First-principles data

PET-MAD-S 1.6 (machine-learned potential) predicts that Zr2B3 (Cmcm) has a bulk modulus B_0 of 173 GPa.

GLLB-SC predicts that beryllium selenide (BeSe) (P-3m1, #164) has a hole effective mass (harmonic mean over directions) of 0.507 m_e.

r2SCAN+rVV10 gives Cu1 In1 Ni2 Sb1 (P3m1, #156) a mean density of states in a window of roughly ±0.2 eV centred on E_F of 0.340 states/eV per atom.

PET-MAD-S 1.6 (machine-learned potential) predicts that Mg2 Nb1 Sc2 (I4/mmm, #139) has a C44 of 45.70 GPa, a polycrystalline Poisson's ratio ν (Hill average) of 0.297, an aggregate compressional wave velocity V_P of 5.038 km s⁻¹, a polycrystalline shear wave velocity of 2.709 km s⁻¹ and an elastic Debye temperature θ_D of 320.3 K.